With r2SCAN+rVV10, we obtain for CsTiF4 (cesium titanium fluoride) (Pmma) a calculated density of 4.21 g cm⁻³, a formation energy ΔE_cp relative to the most competing phases of -32 meV atom⁻¹ and a cohesion energy of 5.11 eV/atom.
Calculations on SrCaFe2O6 (strontium calcium iron oxide) (Imm2) with r2SCAN+U yield a calculated density of 5.02 g cm⁻³, a formation energy ΔE_cp relative to the most competing phases of 17 meV atom⁻¹ and a total density of states (TDOS) at E_F of 0.12 per eV per atom.
With DFT-r2SCAN, we obtain for OsP4 (osmium tetraphosphide) (C2/m) (no spin) a calculated density of 6.47 g cm⁻³, a cohesion energy of 4.77 eV/atom and a total density of states (TDOS) at E_F of 0.02 per eV per atom. In experiments on OsP4 (r (CdP4 type), P21/c), the density is 6.78 g/cm³ (298 K, X-ray density).
With DFT-r2SCAN, we obtain for WReSi (Pnma) (no spin) a calculated density of 15.30 g cm⁻³, a cohesion energy of 6.75 eV/atom and a total density of states (TDOS) at E_F of 0.645 per eV per atom.
With rev-vdW-DF2, we obtain for BeSnF4 (beryllium tin fluoride) (P2_1/m) a calculated density of 3.90 g cm⁻³.
With r2SCAN+U, we obtain for KFeMoF6 (potassium iron molybdenum fluoride) (Cm) a calculated density of 3.63 g cm⁻³ and a formation energy ΔE_cp relative to the most competing phases of 14 meV atom⁻¹.
With DFT-r2SCAN, we obtain for BaCrH8 (barium chromium hydride) (I-4m2) a calculated density of 3.23 g cm⁻³ and a cohesion energy of 2.46 eV/atom.
Calculations on Li2WCl6 (P-1) with r2SCAN+U yield a calculated density of 3.19 g cm⁻³ and a formation energy ΔE_cp relative to the most competing phases of 88 meV atom⁻¹.
Calculations on KPd2O3 (potassium palladium oxide) (R-3m) with r2SCAN+rVV10 yield a calculated density of 5.08 g cm⁻³, a formation energy ΔE_cp relative to the most competing phases of -26 meV atom⁻¹ and a cohesion energy of 3.99 eV/atom.
With r2SCAN+rVV10, we obtain for KNaSi8 (P21/c) a calculated density of 1.99 g cm⁻³, a formation energy ΔE_cp relative to the most competing phases of 81 meV atom⁻¹ and a cohesion energy of 4.03 eV/atom.
Calculations on BaMg2(PO4)2 (R-3) with DFT-r2SCAN yield a calculated density of 3.97 g cm⁻³, a formation energy ΔE_cp relative to the most competing phases of -12 meV atom⁻¹ and a cohesion energy of 5.66 eV/atom.
Calculations on CeOF (cerium oxyfluoride) (P4/nmm) with DFT-r2SCAN yield a calculated density of 6.25 g cm⁻³, a formation energy ΔE_cp relative to the most competing phases of 28 meV atom⁻¹ and a cohesion energy of 6.61 eV/atom.
Calculations on Mn2SbI (P4mm) with r2SCAN+rVV10 yield a calculated density of 5.08 g cm⁻³, a formation energy ΔE_cp relative to the most competing phases of 247 meV atom⁻¹ and a cohesion energy of 2.98 eV/atom.
With DFT-r2SCAN, we obtain for NaLaVO4 (sodium lanthanum vanadium oxide) (P4/nmm) a calculated density of 5.14 g cm⁻³, a formation energy ΔE_cp relative to the most competing phases of 36 meV atom⁻¹ and a cohesion energy of 5.96 eV/atom.
With DFT-r2SCAN, we obtain for Li3(BF4)F2 (P-3m1) a calculated density of 2.16 g cm⁻³, a formation energy ΔE_cp relative to the most competing phases of 122 meV atom⁻¹ and a cohesion energy of 4.67 eV/atom.
With r2SCAN+D4, we obtain for S3Cl (C2) a calculated density of 1.99 g cm⁻³ and a formation energy ΔE_cp relative to the most competing phases of 14 meV atom⁻¹.
Calculations on ordered Cs0.5K0.5H (I4_1/amd) with r2SCAN+rVV10 yield a calculated density of 2.68 g cm⁻³, a formation energy ΔE_cp relative to the most competing phases of 28 meV atom⁻¹ and a cohesion energy of 1.87 eV/atom.
Calculations on Bi8B27O36F9 (P1) with r2SCAN+rVV10 yield a calculated density of 4.28 g cm⁻³, a formation energy ΔE_cp relative to the most competing phases of 49 meV atom⁻¹ and a cohesion energy of 6.10 eV/atom.
Calculations on Sc2AlGe2 (scandium aluminum germanide) (P4/mbm) with DFT-PBE yield a calculated density of 4.72 g cm⁻³, a formation energy ΔE_cp relative to the most competing phases of 13 meV atom⁻¹, a cohesion energy of 4.50 eV/atom and a total density of states (TDOS) at E_F of 0.41 per eV per atom.
Calculations on ordered Bi2Te1.5Se1.5 (R3m) with r2SCAN+rVV10 yield a calculated density of 7.56 g cm⁻³, a formation energy ΔE_cp relative to the most competing phases of 1 meV atom⁻¹ and a cohesion energy of 2.95 eV/atom.
With DFT-r2SCAN, we obtain for La4Pd5Bi4 intermetallic (P-43m) a calculated density of 9.41 g cm⁻³, a formation energy ΔE_cp relative to the most competing phases of 56 meV atom⁻¹, a cohesion energy of 4.47 eV/atom and a total density of states (TDOS) at E_F of 0.11 per eV per atom.
Calculations on Pd5SbP (P4/mmm) with DFT-r2SCAN yield a calculated density of 10.29 g cm⁻³, a formation energy ΔE_cp relative to the most competing phases of 8 meV atom⁻¹, a cohesion energy of 4.25 eV/atom and a total density of states (TDOS) at E_F of 0.60 per eV per atom.
With r2SCAN+U, we obtain for Ac2NiCoO6 (actinium nickel cobalt oxide) (C2/m) a calculated density of 9.26 g cm⁻³ and a formation energy ΔE_cp relative to the most competing phases of -11 meV atom⁻¹.
With DFT-r2SCAN, we obtain for Na7Bi3O10 (P-1) a calculated density of 5.99 g cm⁻³, a formation energy ΔE_cp relative to the most competing phases of 12 meV atom⁻¹ and a cohesion energy of 3.64 eV/atom.
Calculations on Li2Mn2BiAs (P4/nmm) with r2SCAN+rVV10 yield a calculated density of 5.69 g cm⁻³ and a cohesion energy of 3.14 eV/atom.
Calculations on KAgF4 (potassium tetrafluoroargentate(III)) (P4/mmm) with DFT-PBE yield a calculated density of 3.05 g cm⁻³, a formation energy ΔE_cp relative to the most competing phases of 59 meV atom⁻¹ and a cohesion energy of 3.05 eV/atom. When KAgF4 (KBrF4 type, I4/mcm) is measured, the density is 3.81 g/cm³ (powder, X-ray density).
Calculations on Sc5Ga3 intermetallic (P6_3/mcm) with DFT-PBE yield a calculated density of 4.25 g cm⁻³, a formation energy ΔE_cp relative to the most competing phases of 18 meV atom⁻¹, a cohesion energy of 4.08 eV/atom and a total density of states (TDOS) at E_F of 1.29 per eV per atom.
Calculations on Bi2Ge3Te6 (R-3m) with r2SCAN+rVV10 yield a calculated density of 7.01 g cm⁻³, a formation energy ΔE_cp relative to the most competing phases of 43 meV atom⁻¹ and a cohesion energy of 3.07 eV/atom. In experiments on it, the density is 7.111 g/cm³ (trigonal, calculated from lattice parameters).
With r2SCAN+rVV10, we obtain for Mg2Br3Cl (R-3m) (no spin) a calculated density of 3.53 g cm⁻³ and a cohesion energy of 3.39 eV/atom.
With r2SCAN+rVV10, we obtain for Li2Rh3In2 intermetallic (R-3m) a calculated density of 8.69 g cm⁻³, a cohesion energy of 4.05 eV/atom and a total density of states (TDOS) at E_F of 0.59 per eV per atom.
With DFT-r2SCAN, we obtain for Ba2CeTaO6 (barium cerium tantalum oxide) (Fm-3m) a calculated density of 7.12 g cm⁻³, a formation energy ΔE_cp relative to the most competing phases of 16 meV atom⁻¹ and a cohesion energy of 6.67 eV/atom.
With r2SCAN+rVV10, we obtain for V2C (P-3m1) a calculated density of 5.90 g cm⁻³, a formation energy ΔE_cp relative to the most competing phases of 11 meV atom⁻¹, a cohesion energy of 6.44 eV/atom and a total density of states (TDOS) at E_F of 0.35 per eV per atom. In experiments on it, the density is 5.75 g/cm³ (Mo2C type, x-ray).